Calculated properties

| Formula | Space group | Case | Theory | Electron affinity [eV] |
|---|---|---|---|---|
| AgBi2S3Cl | P21/m | (010) surface, 4.0 Å film | LAK | 3.68 |
| ordered Hg0.5Zn0.5Te | Pna21 | (100)-oriented surface, 3.8 Å slab | DFT (r2SCAN) | 3.66 |
| HfGeO4 | P-421m | (100)-oriented surface, 4.6 Å slab | rSCAN | 4.71 |
| ordered Hf0.6Ti0.4SSe | Cm | ultrathin sheet, 2 monolayers | HSE06+D3(BJ) | 5.25 |